Computed values

compound  symmetry  theory  ε1 at 633 nm  imaginary relative permittivity (2nk) at 633 nm
La₂ZnGa  P4/mmm, no. 123  r²SCAN  -4.7  23
ZrTaP  Pnma  r²SCAN  3.8  25
La2Pd4InSn  P-3m1  r²SCAN  -3.5  6.3
Th₃AuC  Cmcm, no. 63  r²SCAN  -9.8  21
Sc₂SnS  R3m, no. 160  r²SCAN  -2.7  20
TiFe6Ga  Cmmm  r²SCAN  2.5  19
Y₆Sn₂AsTe₃  C2/m, no. 12  r²SCAN+rVV10  5.6  10
Nb2PtSe2S4  C2/m  r²SCAN+rVV10  10  7.1
Sc6SeS5  C2/m  r²SCAN  -6.3  3.6
RuGa  C2/m  r²SCAN  -0.43  27
CaMgSn  P6̄2m, no. 189  r²SCAN  8.0  39
Nb4GaSb2  I4/mcm  r²SCAN  5.9  24
BaPd2In2  P4/nmm  r²SCAN  -11  12
Ac₄IrBr₅  Immm, no. 71  r²SCAN+rVV10  5.0  2.9
Mg4Au3Zn  P4/mmm  r²SCAN  -32  12
Y₂Pd₄Zn₅  Fmmm, no. 69  r²SCAN  -7.4  14
CaCuGa₄  Cmcm, no. 63  r²SCAN  -22  33
YRh₈P₂  C2/m, no. 12  r²SCAN  -12  28
BaPt₄Ga₄  P4₂/nmc, no. 137  r²SCAN  -8.4  19
HfPd4Zn2Ga  P4/mmm  r²SCAN  0.12  11
RhInGe  P6̄2m, no. 189  r²SCAN  -6.7  17
YPt₂B  P6₂22, no. 180  r²SCAN  4.5  21
Ba₃Ge₂Bi₂  Immm, no. 71  r²SCAN+rVV10  4.7  8.0
Co3Ge  Cmcm  r²SCAN  0.76  20